Relaxed structures from a DFT study of an As vacancy near the interface of Al2O3 on As-terminated GaAs(001)

They can include metastable forms and reference structures, such as a clean host or a free molecule. Learned potentials proposed many of the starting structures, and made any amorphous part.

A periodic cell (Al56As55Ga48H4O78, charge -1), relaxed in r2SCAN:
241
Lattice="11.3358 0 0 0 11.3358 0 -0.0883 -0.3394 31.3893" pbc="T T T"
As 9.646 3.49 0.063
As 3.652 3.538 0.272
As 1.145 6.548 0.267
As 7.559 7.332 0.304
As 0.892 0.418 0.378
H 0.081 5.493 0.518
As 10.342 10.04 0.552
As 4.875 10.17 0.738
As 6.588 0.606 0.912
Ga 8.611 5.314 1.423
Ga 11.192 2.551 1.645
Ga 2.736 5.297 1.7
Ga 5.409 2.701 1.76
Ga 0.067 8.094 1.816
Ga 5.926 8.206 1.892
Ga 2.781 11.045 1.897
Ga 8.604 10.968 2.087
As 7.106 3.998 3.009
As 9.883 6.715 3.142
As 4.271 6.762 3.06
As 1.355 3.882 3.17
As 4.158 1.192 3.294
As 9.969 1.186 3.307
As 1.47 9.507 3.257
As 7.178 9.568 3.463
Ga 5.698 5.36 4.518
Ga 8.451 2.607 4.6
Ga 11.321 5.332 4.592
Ga 2.903 8.101 4.636
Ga 2.757 2.578 4.708
Ga 8.592 8.086 4.746
Ga 0.04 10.997 4.655
Ga 5.645 11.072 4.689
As 4.288 3.979 6.016
As 9.892 3.968 6.045
As 1.454 6.71 6.038
As 4.251 9.589 6.049
As 1.411 1.085 6.091
As 7.093 1.159 6.052
As 7.078 6.715 6.061
As 9.98 9.588 6.093
Ga 11.31 2.522 7.463
Ga 5.678 2.566 7.486
Ga 2.905 5.359 7.5
Ga 8.507 5.35 7.518
Ga 0.054 8.142 7.483
Ga 5.69 8.19 7.465
Ga 2.846 11.006 7.5
Ga 8.528 11.05 7.478
As 1.459 3.905 8.843
As 4.28 1.11 8.881
As 9.905 1.158 8.922
As 7.088 3.957 8.938
As 4.334 6.776 8.927
As 9.937 6.769 8.903
As 1.444 9.566 8.893
As 7.1 9.615 8.866
Ga 2.864 2.517 10.318
Ga 0.051 5.301 10.269
Ga 2.887 8.178 10.322
Ga 8.46 8.174 10.327
Ga -0.011 10.995 10.263
Ga 5.717 11.056 10.313
Ga 8.503 2.594 10.405
Ga 5.787 5.419 10.435
As 1.44 1.022 11.657
As 4.283 3.964 11.725
As 1.44 6.744 11.662
As 4.318 9.607 11.71
As 9.877 9.629 11.671
As 7.091 1.136 11.792
As 9.963 4.032 11.8
As 7.325 6.701 11.925
Ga -0.035 2.402 13.009
Ga 11.035 7.91 13.001
Ga 2.786 5.311 13.132
Ga 5.725 8.122 13.073
Ga 2.82 10.946 13.127
Ga 5.726 2.638 13.216
Ga 8.516 11.012 13.182
Ga 9.567 5.864 13.595
As 1.254 9.432 14.313
As 1.34 3.755 14.434
As 4.199 1.215 14.483
As 4.24 6.808 14.499
As 9.886 1.115 14.586
As 6.982 9.608 14.599
As 7.091 4.034 14.7
Ga 10.843 4.924 15.664
Ga 2.652 8.129 15.831
Ga 0.051 10.947 15.811
Ga 5.528 11.133 15.916
Ga 2.724 2.492 16.022
Ga 5.338 5.199 15.989
Ga 8.399 2.476 16.096
Ga 8.157 8.528 16.427
As 1.606 6.079 16.866
As 10.334 9.154 17.077
As 3.598 10.118 17.13
As 1.772 0.549 17.38
As 3.473 4.435 17.443
As 10.05 3.546 17.53
As 6.927 6.663 17.512
As 7.022 0.907 17.551
H 6.01 2.009 17.863
H 1.179 6.424 18.285
Al 8.659 5.219 18.568
Al 10.067 9.758 19.359
Al 4.219 10.232 19.462
O 9.683 6.117 19.688
Al 6.374 7.375 19.738
O 5.05 8.712 20.02
O 8.464 10.134 20.014
O 5.277 0.259 20.067
O 10.909 8.277 20.07
Al 7.282 0.095 20.182
O 2.704 1.977 20.239
O 8.128 4.348 20.15
O 2.226 7.474 20.216
O 2.574 10.294 20.183
Al 1.459 0.554 20.349
O 5.441 3.223 20.398
Al 1.197 9.056 20.397
O 0.056 10.622 20.356
O 8.23 1.589 20.526
O 5.114 6.236 20.474
Al 4.416 1.76 20.552
O 0.237 1.945 20.576
O 0.321 4.623 20.6
Al 3.924 7.53 20.701
Al 7.211 3.048 20.784
O 2.807 4.675 20.809
Al 1.51 5.906 20.755
O 7.721 7.755 20.805
Al 1.504 3.256 20.905
Al 9.848 4.744 20.894
Al 9.57 7.402 20.943
Al 4.559 4.671 21.117
Al 9.96 1.643 21.244
Al 7.85 9.213 21.884
O 9.669 3.25 22.037
O 7.21 10.893 22.055
O 9.708 6.027 22.171
O 9.575 8.895 22.177
O 1.07 9.066 22.178
O 1.743 0.605 22.252
O 4.375 1.671 22.326
O 3.745 7.698 22.439
Al 10.917 10.108 22.365
O 10.132 0.39 22.465
O 1.295 6.361 22.488
O 6.983 2.883 22.567
O 4.821 4.493 22.838
O 1.451 3.429 22.865
Al 3.367 0.367 22.992
Al 2.051 7.895 23.014
O 4.114 10.222 22.988
O 6.66 8.518 23.181
Al 4.915 8.786 23.271
Al 5.421 2.589 23.421
Al 8.545 3.046 23.386
Al 1.316 1.782 23.538
Al 7.495 0.209 23.697
Al 1.291 5.044 23.674
Al 9.518 5.913 23.894
O 8.618 1.531 24.198
O 11.183 10.321 24.179
O 6.001 0.911 24.338
O 8.475 4.485 24.355
Al 10.025 0.397 24.511
O 2.714 1.116 24.475
O 8.733 7.371 24.456
O 8.63 10.403 24.537
O -0.056 1.786 24.59
Al 4.585 5.035 24.569
O 11.086 5.354 24.637
O 2.743 5.588 24.565
O 2.035 8.45 24.676
Al 6.718 7.65 24.825
O 4.953 3.301 24.937
O 4.904 8.213 24.941
O 6.272 5.914 25.008
Al 9.1 8.879 25.321
Al 0.76 9.505 25.385
Al 7.488 4.873 25.824
Al 3.465 8.995 25.803
O 4.244 10.582 25.95
Al 5.609 0.352 25.98
Al 2.848 0.536 26.164
O 7.558 8.511 26.259
O 10.71 8.741 26.282
Al -0.031 1.973 26.367
Al 2.722 6.026 26.356
O 1.904 10.332 26.373
O 10.289 0.505 26.496
O 4.135 5.025 26.462
Al 10.817 5.106 26.47
O 8.981 5.602 26.596
Al 4.724 3.374 26.714
O 4.452 1.505 26.82
O 1.693 1.855 26.807
O 6.983 0.054 26.923
O 10.612 3.453 26.947
O 1.13 5.605 26.949
O 6.548 3.823 26.955
O 3.161 7.67 26.963
Al 7.707 8.394 27.986
Al 11.109 8.678 28.103
Al 10.322 0.306 28.269
O 3.766 3.148 28.41
Al 8.829 5.644 28.376
O 7.418 6.726 28.483
Al 6.937 0.126 28.641
Al 1.705 2.345 28.554
O 9.4 8.596 28.617
Al 4.439 1.389 28.733
O 11.191 1.764 28.729
Al 6.81 3.562 28.729
O 10.546 5.505 28.654
O 1.036 7.613 28.671
O 0.195 10.335 28.653
Al 2.961 7.699 28.757
O 8.482 4.008 28.87
Al 1.045 5.731 28.891
O 5.134 -0.247 28.986
O 6.234 1.921 28.98
O 8.796 -0.003 29.109
O 2.656 0.884 29.053
Al 10.537 3.529 29.081
O 1.062 3.887 29.132
O 2.91 5.887 29.06
O 7.096 9.525 29.218
O 4.84 7.78 29.293
O 5.667 4.856 29.391
O 2.943 9.421 29.371
Al 3.907 4.482 29.625
Al 1.75 10.738 29.558
Al 6.111 6.565 29.747
Al 4.762 9.54 29.739
Al 8.788 9.712 29.971
H 6.877 0.423 30.842

A periodic cell (Al56As55Ga48H4O78, net moment 1 μB), relaxed in r2SCAN:
241
Lattice="11.3358 0 0 0 11.3358 0 -0.0883 -0.3394 31.3893" pbc="T T T"
As 9.63 3.466 0.045
As 3.643 3.518 0.264
As 1.122 6.521 0.265
As 7.551 7.313 0.305
As 0.879 0.402 0.38
H 0.058 5.464 0.51
As 10.332 10.02 0.551
As 4.862 10.152 0.736
As 6.574 0.586 0.917
Ga 8.587 5.283 1.403
Ga 11.169 2.518 1.626
Ga 2.712 5.266 1.692
Ga 5.389 2.674 1.757
Ga 0.042 8.064 1.811
Ga 5.905 8.178 1.877
Ga 2.764 11.018 1.888
Ga 8.585 10.937 2.082
As 7.084 3.972 3.001
As 4.246 6.734 3.045
As 9.851 6.675 3.125
As 1.326 3.846 3.154
As 1.449 9.478 3.246
As 4.134 1.163 3.285
As 9.946 1.159 3.296
As 7.152 9.535 3.452
Ga 5.663 5.326 4.499
Ga 8.422 2.573 4.581
Ga 11.285 5.289 4.567
Ga 2.875 8.065 4.618
Ga 0.012 10.963 4.635
Ga 2.723 2.54 4.688
Ga 8.556 8.042 4.723
Ga 5.615 11.034 4.669
As 7.063 1.119 6.027
As 4.244 3.946 5.996
As 9.867 3.921 6.034
As 1.411 6.674 6.007
As 7.038 6.679 6.049
As 4.22 9.554 6.036
As 1.384 1.045 6.077
As 9.948 9.542 6.059
Ga 5.637 2.523 7.439
Ga 0.021 8.108 7.447
Ga 8.492 10.996 7.431
Ga 11.277 2.464 7.452
Ga 2.84 5.314 7.464
Ga 8.474 5.309 7.483
Ga 5.644 8.148 7.451
Ga 2.812 10.964 7.482
As 1.405 3.869 8.84
As 7.067 9.579 8.842
As 4.246 1.077 8.855
As 9.886 1.055 8.892
As 7.057 3.898 8.885
As 4.24 6.745 8.893
As 9.908 6.732 8.867
As 1.402 9.523 8.877
Ga 2.818 2.468 10.284
Ga 8.482 2.503 10.308
Ga -0.005 5.276 10.26
Ga 5.698 5.355 10.309
Ga 2.792 8.127 10.327
Ga 8.469 8.164 10.273
Ga 11.289 10.904 10.286
Ga 5.673 11.012 10.277
As 1.398 0.991 11.65
As 7.091 1.075 11.732
As 4.254 3.931 11.675
As 9.852 3.976 11.712
As 1.334 6.712 11.719
As 9.889 9.491 11.741
As 4.242 9.585 11.673
As 7.171 6.706 11.757
Ga 11.232 2.417 12.932
Ga 5.686 8.155 13.015
Ga 5.742 2.61 13.104
Ga 2.816 5.337 13.076
Ga 2.792 10.928 13.136
Ga 8.525 10.969 13.133
Ga 10.914 7.717 13.248
Ga 8.857 5.645 13.402
As 1.419 3.704 14.325
As 1.25 9.345 14.342
As 4.263 1.183 14.415
As 9.943 1.083 14.508
As 4.282 6.794 14.479
As 6.989 9.578 14.535
As 7.141 3.99 14.608
Ga 2.788 8.196 15.828
Ga 0.163 10.965 15.768
Ga 2.828 2.452 15.946
Ga 5.479 5.239 15.945
Ga 5.62 11.152 15.879
Ga 8.465 2.419 15.996
Ga 0.105 4.726 16.023
Ga 8.195 8.493 16.338
As 1.965 6.046 17.025
As 9.73 10.053 17.142
As 3.675 10.182 17.132
As 1.84 0.582 17.35
As 3.726 4.301 17.418
As 7.043 0.994 17.525
As 10.01 3.575 17.495
As 6.973 6.685 17.518
H 5.965 2.084 17.715
H 1.431 6.224 18.435
Al 8.678 5.262 18.602
Al 10.044 9.838 19.442
Al 4.233 10.268 19.486
O 9.735 6.129 19.7
Al 6.383 7.406 19.751
O 10.904 8.329 19.986
O 5.06 8.741 20.022
O 5.304 0.295 20.082
O 8.173 4.356 20.145
O 8.412 10.141 20.11
O 2.232 7.499 20.234
O 2.57 10.321 20.177
Al 7.266 0.132 20.279
O 2.716 1.988 20.26
Al 1.474 0.575 20.425
O 5.47 3.254 20.419
Al 1.195 9.078 20.405
O 0.062 10.659 20.419
O 5.12 6.265 20.467
O 8.249 1.613 20.553
Al 4.435 1.798 20.572
O 0.249 1.967 20.601
O 0.345 4.635 20.619
Al 3.934 7.563 20.717
Al 7.237 3.079 20.813
O 2.834 4.686 20.803
Al 1.54 5.917 20.782
O 7.744 7.756 20.804
Al 1.526 3.272 20.942
Al 9.88 4.767 20.929
Al 9.595 7.43 20.94
Al 4.583 4.701 21.138
Al 9.976 1.667 21.286
Al 7.867 9.246 21.878
O 9.683 3.277 22.064
O 7.206 10.93 22.113
O 9.734 6.061 22.182
O 9.604 8.917 22.158
O 1.067 9.063 22.181
O 1.765 0.627 22.29
O 4.392 1.707 22.343
Al 10.937 10.135 22.402
O 10.141 0.412 22.498
O 1.319 6.371 22.505
O 3.759 7.723 22.451
O 7.004 2.915 22.59
O 1.473 3.449 22.887
O 4.841 4.535 22.854
O 4.146 10.253 22.94
Al 3.401 0.397 23.025
Al 2.066 7.912 23.032
O 6.676 8.535 23.172
Al 4.933 8.818 23.276
Al 5.442 2.613 23.446
Al 8.562 3.071 23.421
Al 1.34 1.806 23.582
Al 7.51 0.232 23.75
Al 1.305 5.065 23.706
Al 9.533 5.942 23.911
O 8.633 1.556 24.233
O 11.209 10.347 24.2
O 6.009 0.944 24.363
O 8.487 4.518 24.37
O 2.741 1.138 24.501
O 8.748 7.403 24.457
Al 10.043 0.42 24.551
O -0.04 1.812 24.619
Al 4.599 5.065 24.591
O 2.757 5.617 24.586
O 8.654 10.42 24.559
O 11.098 5.378 24.654
O 2.054 8.488 24.684
Al 6.734 7.673 24.826
O 4.949 3.326 24.95
O 4.922 8.245 24.944
O 6.283 5.94 25.021
Al 9.112 8.896 25.348
Al 0.777 9.528 25.413
Al 7.497 4.9 25.843
Al 3.482 9.012 25.819
O 4.253 10.603 25.947
Al 5.614 0.374 26.003
Al 2.859 0.557 26.193
O 7.564 8.529 26.266
O 10.724 8.754 26.296
Al -0.022 1.993 26.406
Al 2.733 6.04 26.382
O 1.917 10.355 26.403
O 10.299 0.516 26.505
O 4.151 5.048 26.483
Al 10.822 5.132 26.497
O 8.987 5.635 26.607
Al 4.729 3.393 26.729
O 4.461 1.523 26.839
O 1.709 1.885 26.817
O 6.994 0.067 26.932
O 10.606 3.476 26.963
O 6.555 3.837 26.962
O 1.141 5.616 26.965
O 3.169 7.688 26.972
Al 7.702 8.405 27.994
Al 11.111 8.683 28.119
Al 10.327 0.312 28.279
O 3.758 3.161 28.42
Al 8.832 5.669 28.389
O 7.411 6.738 28.484
Al 1.729 2.369 28.566
O 9.398 8.602 28.621
Al 6.943 0.142 28.651
O 11.203 1.774 28.711
Al 6.817 3.577 28.738
O 10.552 5.527 28.653
O 1.044 7.625 28.686
O 0.195 10.341 28.662
Al 4.445 1.405 28.754
Al 2.966 7.712 28.768
O 8.487 4.031 28.875
Al 1.049 5.745 28.913
O 5.14 -0.233 28.991
O 6.239 1.936 28.991
O 8.801 0.009 29.117
O 2.661 0.893 29.059
Al 10.537 3.539 29.072
O 1.06 3.9 29.143
O 2.915 5.9 29.074
O 7.097 9.537 29.226
O 4.844 7.791 29.292
O 5.666 4.862 29.395
O 2.949 9.434 29.373
Al 3.909 4.493 29.638
Al 1.753 10.747 29.558
Al 6.107 6.572 29.746
Al 4.768 9.551 29.738
Al 8.79 9.722 29.971
H 6.863 0.411 30.848

A periodic cell (Al56As55Ga48H4O78, net moment 1 μB), relaxed in r2SCAN:
241
Lattice="11.3358 0 0 0 11.3358 0 -0.0883 -0.3394 31.3893" pbc="T T T"
As 9.634 3.469 0.06
As 3.642 3.523 0.275
As 1.133 6.532 0.274
As 7.548 7.309 0.313
As 0.883 0.405 0.384
H 0.069 5.476 0.524
As 10.335 10.026 0.556
As 4.868 10.156 0.742
As 6.579 0.592 0.919
Ga 8.595 5.287 1.417
Ga 11.179 2.527 1.638
Ga 2.722 5.278 1.701
Ga 5.397 2.682 1.762
Ga 0.056 8.074 1.821
Ga 5.914 8.186 1.89
Ga 2.773 11.026 1.897
Ga 8.593 10.948 2.088
As 7.092 3.976 3.017
As 4.257 6.744 3.06
As 9.867 6.684 3.138
As 1.339 3.858 3.167
As 4.146 1.172 3.297
As 9.958 1.166 3.307
As 1.462 9.489 3.26
As 7.166 9.546 3.463
Ga 5.677 5.338 4.514
Ga 8.437 2.581 4.596
Ga 11.306 5.304 4.585
Ga 2.894 8.081 4.634
Ga 0.028 10.976 4.649
Ga 2.739 2.555 4.701
Ga 8.576 8.053 4.732
Ga 5.632 11.048 4.683
As 9.881 3.937 6.047
As 4.258 3.961 6.015
As 1.439 6.687 6.031
As 1.399 1.064 6.092
As 7.082 1.126 6.051
As 7.058 6.692 6.059
As 9.971 9.548 6.074
As 4.243 9.567 6.055
Ga 8.517 10.995 7.449
Ga 5.655 2.541 7.456
Ga 11.295 2.49 7.465
Ga 2.872 5.337 7.499
Ga 8.488 5.322 7.498
Ga 0.049 8.12 7.469
Ga 5.679 8.165 7.467
Ga 2.833 10.985 7.493
As 4.267 1.094 8.868
As 9.904 1.071 8.898
As 1.41 3.904 8.862
As 7.074 3.917 8.909
As 9.923 6.744 8.886
As 4.305 6.76 8.929
As 1.433 9.54 8.894
As 7.107 9.575 8.878
Ga 2.841 2.509 10.282
Ga 8.479 2.494 10.314
Ga -0.017 5.294 10.299
Ga 2.858 8.163 10.333
Ga 8.512 8.155 10.328
Ga -0.012 10.941 10.288
Ga 5.706 11.028 10.281
Ga 5.764 5.38 10.383
As 1.44 1.018 11.638
As 9.871 3.912 11.73
As 4.265 3.964 11.686
As 1.399 6.723 11.691
As 4.316 9.602 11.695
As 7.091 1.09 11.762
As 9.897 9.557 11.758
As 7.274 6.706 11.888
Ga 11.289 2.387 12.983
Ga 5.703 2.613 13.115
Ga 2.802 5.319 13.113
Ga 5.73 8.166 13.092
Ga 2.896 11.032 13.1
Ga 11.241 8.014 13.168
Ga 8.518 11.005 13.193
Ga 8.793 5.338 13.525
As 1.392 9.571 14.35
As 1.294 3.821 14.366
As 4.195 1.303 14.481
As 4.238 6.853 14.477
As 9.904 1.113 14.58
As 6.974 9.656 14.619
As 7.004 3.949 14.715
Ga 10.797 5.173 15.366
Ga 0.083 10.989 15.838
Ga 5.55 -0.097 15.911
Ga 2.726 8.226 15.864
Ga 2.668 2.584 16.002
Ga 5.343 5.321 16.008
Ga 8.479 2.499 16.095
Ga 8.195 8.585 16.425
As 1.608 6.195 16.793
As 10.395 9.149 17.057
As 3.647 10.219 17.148
As 10.12 3.798 17.313
As 1.795 0.623 17.39
As 3.443 4.527 17.408
As 7.054 1.006 17.536
As 6.944 6.727 17.516
H 6.052 2.124 17.827
H 1.132 6.5 18.203
Al 8.678 5.271 18.55
Al 10.091 9.791 19.336
Al 4.239 10.271 19.489
O 9.674 6.155 19.698
Al 6.367 7.418 19.751
O 8.488 10.186 19.926
O 5.045 8.738 20.026
O 5.318 0.293 20.073
O 8.181 4.321 20.089
O 10.911 8.309 20.067
Al 7.311 0.1 20.225
O 2.719 2.003 20.242
O 2.223 7.491 20.211
O 2.587 10.319 20.183
O 0.077 10.65 20.338
Al 1.47 0.581 20.359
O 5.453 3.258 20.397
Al 1.203 9.083 20.398
O 8.242 1.602 20.544
O 5.117 6.264 20.477
Al 4.434 1.79 20.558
O 0.239 1.973 20.563
O 0.322 4.647 20.59
Al 3.918 7.555 20.709
Al 7.227 3.068 20.777
O 2.812 4.698 20.812
Al 1.513 5.927 20.767
O 7.713 7.798 20.82
Al 1.51 3.279 20.91
Al 9.853 4.775 20.901
Al 9.572 7.442 20.946
Al 4.564 4.699 21.13
Al 9.972 1.665 21.257
O 9.673 3.277 22.04
Al 7.832 9.181 21.983
O 7.24 10.878 22.064
O 9.695 6.055 22.175
O 9.573 8.916 22.181
O 1.07 9.085 22.178
O 1.752 0.63 22.25
O 4.384 1.694 22.329
O 3.732 7.715 22.447
Al 10.92 10.124 22.377
O 10.149 0.407 22.467
O 1.286 6.376 22.495
O 6.99 2.91 22.561
O 4.826 4.517 22.847
O 1.447 3.445 22.864
Al 3.378 0.387 22.994
Al 2.038 7.909 23.025
O 4.14 10.247 22.954
O 6.638 8.514 23.222
Al 4.891 8.797 23.297
Al 5.43 2.612 23.424
Al 8.549 3.065 23.391
Al 1.32 1.798 23.546
Al 7.502 0.222 23.708
Al 1.284 5.058 23.684
Al 9.51 5.931 23.902
O 8.625 1.542 24.193
O 11.187 10.336 24.186
O 6.007 0.927 24.336
O 8.468 4.501 24.362
Al 10.032 0.411 24.526
O 2.718 1.125 24.476
O 8.728 7.389 24.465
O 8.629 10.407 24.539
O -0.052 1.801 24.598
Al 4.576 5.045 24.584
O 11.078 5.366 24.64
O 2.735 5.601 24.573
O 2.024 8.466 24.684
O 4.947 3.31 24.941
Al 6.69 7.656 24.868
O 6.263 5.921 25.031
O 4.879 8.219 24.963
Al 9.088 8.887 25.345
Al 0.752 9.519 25.401
Al 7.483 4.877 25.838
Al 3.444 9.01 25.829
O 4.242 10.594 25.933
Al 5.608 0.362 25.979
Al 2.849 0.546 26.167
O 7.546 8.518 26.28
O 10.702 8.753 26.294
Al -0.03 1.982 26.38
Al 2.711 6.031 26.369
O 1.91 10.335 26.385
O 10.29 0.509 26.492
O 4.123 5.027 26.472
Al 10.808 5.113 26.476
O 8.975 5.611 26.607
Al 4.717 3.378 26.721
O 4.451 1.51 26.823
O 1.697 1.864 26.808
O 6.98 0.058 26.922
O 10.602 3.46 26.951
O 6.54 3.823 26.962
O 1.119 5.611 26.957
O 3.145 7.675 26.977
Al 7.699 8.39 28.008
Al 11.101 8.676 28.116
Al 10.32 0.307 28.267
O 3.751 3.145 28.416
Al 8.822 5.643 28.39
O 7.408 6.722 28.494
Al 6.931 0.126 28.641
Al 1.715 2.352 28.556
O 9.393 8.593 28.628
Al 4.434 1.386 28.739
O 11.192 1.765 28.717
Al 6.803 3.559 28.737
O 10.538 5.503 28.67
O 1.027 7.612 28.687
O 0.189 10.335 28.657
Al 2.952 7.697 28.771
O 8.475 4.006 28.876
Al 1.036 5.731 28.902
O 5.129 -0.252 28.983
O 6.226 1.918 28.986
O 8.794 0.002 29.107
O 2.652 0.882 29.057
Al 10.534 3.528 29.081
O 1.057 3.887 29.139
O 2.901 5.885 29.071
O 7.094 9.53 29.232
O 4.835 7.778 29.299
O 5.655 4.849 29.396
O 2.937 9.42 29.379
Al 3.896 4.478 29.633
Al 1.744 10.738 29.56
Al 4.755 9.538 29.743
Al 6.099 6.557 29.755
Al 8.789 9.723 29.973
H 6.865 0.415 30.849

A periodic cell (Al56As55Ga48H4O78, net moment 1 μB), relaxed in r2SCAN:
241
Lattice="11.3358 0 0 0 11.3358 0 -0.0883 -0.3394 31.3893" pbc="T T T"
As 9.635 3.451 0.048
As 3.649 3.51 0.269
As 1.129 6.512 0.274
As 7.55 7.289 0.314
As 0.881 0.383 0.386
H 0.063 5.454 0.508
As 10.333 10.001 0.554
As 4.865 10.136 0.74
As 6.575 0.57 0.926
Ga 8.587 5.259 1.409
Ga 11.17 2.498 1.629
Ga 2.713 5.25 1.7
Ga 5.39 2.658 1.767
Ga 0.047 8.043 1.825
Ga 5.906 8.158 1.882
Ga 2.767 10.998 1.896
Ga 8.587 10.917 2.088
As 7.088 3.947 3.017
As 9.855 6.647 3.136
As 4.25 6.715 3.056
As 1.329 3.824 3.16
As 4.137 1.142 3.297
As 9.951 1.137 3.303
As 1.455 9.46 3.26
As 7.155 9.513 3.459
Ga 5.665 5.305 4.51
Ga 8.427 2.543 4.595
Ga 11.289 5.258 4.582
Ga 2.884 8.044 4.632
Ga 0.015 10.944 4.645
Ga 2.722 2.519 4.697
Ga 8.56 8.015 4.727
Ga 5.62 11.01 4.681
As 7.073 1.085 6.046
As 4.242 3.925 6.006
As 1.416 6.651 6.017
As 1.388 1.023 6.092
As 9.876 3.881 6.055
As 7.045 6.654 6.06
As 4.233 9.528 6.057
As 9.954 9.512 6.063
Ga 5.638 2.498 7.439
Ga 8.501 10.949 7.448
Ga 11.279 2.421 7.486
Ga 2.837 5.29 7.479
Ga 8.479 5.278 7.489
Ga 0.031 8.088 7.457
Ga 5.667 8.123 7.473
Ga 2.817 10.942 7.494
As 9.899 0.976 8.928
As 4.258 1.05 8.859
As 1.393 3.853 8.861
As 7.062 3.866 8.886
As 4.25 6.723 8.903
As 9.911 6.712 8.872
As 1.405 9.502 8.893
As 7.098 9.533 8.887
Ga 2.82 2.444 10.275
Ga 8.461 2.429 10.289
Ga -0.022 5.274 10.278
Ga 5.703 5.323 10.311
Ga 2.82 8.127 10.328
Ga 8.518 8.119 10.334
Ga 5.689 10.986 10.283
Ga 11.299 10.83 10.368
As 1.411 0.978 11.657
As 4.265 3.898 11.653
As 9.85 3.882 11.671
As 1.397 6.671 11.702
As 4.263 9.58 11.685
As 7.104 1.022 11.757
As 7.16 6.685 11.789
As 9.927 9.376 11.887
Ga 11.293 2.423 12.964
Ga 5.685 2.538 13.081
Ga 2.838 5.27 13.083
Ga 5.687 8.158 13.065
Ga 2.843 10.972 13.131
Ga 8.552 10.947 13.201
Ga 8.572 5.264 13.325
Ga 11.264 7.743 13.389
As 1.283 3.876 14.352
As 1.384 9.45 14.428
As 9.948 1.121 14.527
As 4.172 1.26 14.468
As 4.246 6.825 14.471
As 6.952 9.627 14.577
As 6.984 3.88 14.679
Ga 10.883 5.533 15.138
Ga 0.159 11.021 15.794
Ga 5.605 -0.075 15.908
Ga 2.674 2.601 15.973
Ga 5.38 5.292 15.974
Ga 2.808 8.2 15.953
Ga 8.554 2.527 16.062
Ga 8.121 8.559 16.41
As 1.743 6.138 16.852
As 10.167 4.042 17.075
As 9.765 10.023 17.15
As 3.694 10.254 17.158
As 1.819 0.639 17.382
As 3.551 4.458 17.417
As 7.096 1.066 17.542
As 6.928 6.717 17.527
H 6.04 2.172 17.756
H 1.23 6.392 18.264
Al 8.718 5.299 18.523
Al 10.043 9.844 19.449
Al 4.237 10.287 19.503
O 9.708 6.156 19.697
Al 6.375 7.424 19.757
O 8.243 4.293 20.037
O 10.903 8.337 20
O 5.054 8.758 20.038
O 5.316 0.313 20.089
O 8.405 10.14 20.108
O 2.228 7.505 20.218
O 2.568 10.331 20.178
Al 7.27 0.138 20.283
O 2.723 2.005 20.252
Al 1.473 0.588 20.398
O 5.476 3.276 20.402
Al 1.195 9.086 20.401
O 0.059 10.669 20.421
O 5.119 6.278 20.474
O 8.262 1.607 20.561
Al 4.442 1.817 20.564
O 0.245 1.982 20.577
O 0.34 4.647 20.588
Al 3.925 7.571 20.711
Al 7.255 3.086 20.771
O 2.829 4.7 20.806
Al 1.532 5.929 20.761
O 7.733 7.764 20.817
Al 1.524 3.285 20.922
Al 9.876 4.779 20.898
Al 9.585 7.441 20.943
Al 4.58 4.713 21.133
Al 9.982 1.678 21.286
Al 7.863 9.253 21.882
O 9.685 3.294 22.052
O 7.208 10.937 22.114
O 9.721 6.06 22.172
O 9.6 8.928 22.164
O 1.07 9.074 22.179
O 1.766 0.644 22.273
O 4.395 1.725 22.335
O 3.75 7.734 22.447
Al 10.941 10.144 22.395
O 10.152 0.427 22.5
O 1.308 6.379 22.491
O 7.008 2.941 22.559
O 4.84 4.541 22.849
O 1.463 3.457 22.871
O 4.15 10.268 22.935
Al 3.401 0.412 23.01
Al 2.059 7.914 23.027
O 6.671 8.546 23.179
Al 4.926 8.827 23.272
Al 5.448 2.637 23.429
Al 8.56 3.084 23.404
Al 1.337 1.815 23.568
Al 7.511 0.243 23.747
Al 1.299 5.071 23.688
Al 9.528 5.947 23.9
O 8.633 1.57 24.219
O 11.209 10.355 24.196
O 6.013 0.96 24.357
O 8.482 4.524 24.366
Al 10.045 0.431 24.54
O 2.738 1.147 24.49
O 8.747 7.407 24.457
O -0.037 1.823 24.616
Al 4.595 5.071 24.586
O 11.094 5.381 24.643
O 2.749 5.622 24.575
O 8.654 10.432 24.56
O 2.048 8.486 24.682
Al 6.726 7.682 24.827
O 4.959 3.336 24.944
O 4.912 8.25 24.941
O 6.279 5.947 25.024
Al 9.11 8.903 25.342
Al 0.775 9.533 25.407
Al 7.495 4.905 25.841
Al 3.476 9.02 25.817
O 4.255 10.611 25.938
Al 5.616 0.384 25.992
Al 2.86 0.561 26.18
O 7.563 8.533 26.267
O 10.723 8.76 26.293
Al -0.017 1.998 26.401
Al 2.723 6.047 26.369
O 1.921 10.355 26.396
O 10.302 0.524 26.501
O 4.137 5.048 26.476
Al 10.82 5.131 26.479
O 8.99 5.633 26.61
Al 4.729 3.397 26.722
O 4.462 1.529 26.834
O 1.713 1.884 26.814
O 6.991 0.073 26.928
O 10.612 3.48 26.964
O 6.552 3.844 26.963
O 1.132 5.625 26.961
O 3.165 7.69 26.97
Al 7.706 8.403 27.994
Al 11.114 8.685 28.114
Al 10.331 0.318 28.273
O 3.751 3.159 28.421
Al 8.835 5.663 28.393
O 7.416 6.737 28.488
Al 6.944 0.142 28.646
Al 1.739 2.372 28.562
O 9.402 8.603 28.62
Al 4.446 1.402 28.749
O 11.208 1.777 28.712
Al 6.816 3.576 28.737
O 10.551 5.522 28.675
O 1.042 7.626 28.688
O 0.197 10.344 28.66
Al 2.966 7.711 28.766
O 8.485 4.026 28.878
Al 1.047 5.745 28.909
O 5.143 -0.235 28.992
O 6.238 1.935 28.99
O 8.805 0.013 29.113
O 2.663 0.892 29.061
Al 10.545 3.54 29.072
O 1.067 3.901 29.143
O 2.913 5.901 29.078
O 7.104 9.537 29.227
O 4.847 7.79 29.291
O 5.662 4.86 29.395
O 2.95 9.433 29.373
Al 3.905 4.491 29.639
Al 1.755 10.747 29.556
Al 6.108 6.568 29.747
Al 4.768 9.549 29.739
Al 8.799 9.728 29.964
H 6.864 0.399 30.857
